Computed values

## Zn in place of Ga at the interface of NiAl(001) on GaAs(001), 1.56×10¹⁴ per cm²
DFT (r2SCAN) results
remark: a nearly equal site gives another shift; the reference site may not be converged; a lone dopant may differ; an idealized interface; this method failed its lab check on Si and Ge
segregation energy (from the interior of GaAs): -0.61 eV

## Te in place of Si at the interface of CoSi2(001) on Si(001), sevenfold, 1.69×10¹⁴ per cm²
hybrid DFT (HSE06) results
remark: the contact is strongly strained; a lone dopant may differ; an idealized interface; the same calculation in r2SCAN failed its lab check
segregation energy (from the interior of Si): -1.41 eV
segregation energy (from the interior of CoSi2): -1.12 eV

## Si0.5Ge0.5 on Ge(001) with a substitutional Sb impurity (Ge or Si site) at the interface, 1.55×10¹⁴ per cm²
DFT (r2SCAN) results
remark: the alloy is an ordered stand-in
segregation energy (from the interior of Ge): -0.13 eV
segregation energy (from the interior of Si0.5Ge0.5): 0.07 eV
partition energy (inside Si0.5Ge0.5 less inside Ge): -0.20 eV

## C49-TiSi2(010)/Si0.5Ge0.5(001) interface with S substituted for Ge or Si, 1.62×10¹⁴ per cm²
DFT (r2SCAN) results
remark: a nearly equal site gives another shift; a lone dopant may differ; an idealized interface; this method failed its lab check
segregation energy (from the interior of Si0.5Ge0.5): -3.15 eV
segregation energy (from the interior of C49-TiSi2): -2.52 eV
partition energy (inside C49-TiSi2 less inside Si0.5Ge0.5): -0.64 eV
shift of the electron barrier (doped less clean): -0.05 eV

## F in an interstitial site at the interface between NiGe(101) and the Ge(111) substrate, 1.79×10¹⁴ per cm²
hybrid DFT (HSE06) results
remark: another sort of site lies lower; an idealized interface; the same calculation in r2SCAN failed its lab check
segregation energy (from the interior of Ge): -1.75 eV
segregation energy (from the interior of NiGe): -2.93 eV
partition energy (inside NiGe less inside Ge): 1.18 eV

## interfacial bismuth impurity on germanium lattice sites, NiGe(010) on Ge(001), 1.55×10¹⁴ per cm²
DFT (r2SCAN) results
remark: the reference site may not be converged; an idealized interface; this method failed its lab check
segregation energy (from the interior of Ge): -1.03 eV
segregation energy (from the interior of NiGe): -0.94 eV
partition energy (inside NiGe less inside Ge): -0.09 eV

## interstitially incorporated Fe at the SiO2/Si(001) boundary, graded interface structure, 0.84×10¹⁴ per cm²
DFT (r2SCAN) results
remark: an idealized interface; this method failed its lab check
segregation energy (from the interior of Si): 0.09 eV
potential step from the dopant (rise of SiO2's bands against Si's): -0.07 eV

## untwinned (type-A) NiSi2(111)/Si(111) heterointerface with Ge atoms occupying Si sites, 1.95×10¹⁴ per cm²
DFT (r2SCAN) results
remark: an idealized interface; this method failed its lab check
segregation energy (from the interior of Si): -0.01 eV
segregation energy (from the interior of NiSi2): -0.48 eV
partition energy (inside NiSi2 less inside Si): 0.47 eV
shift of the electron barrier (doped less clean): -0.01 eV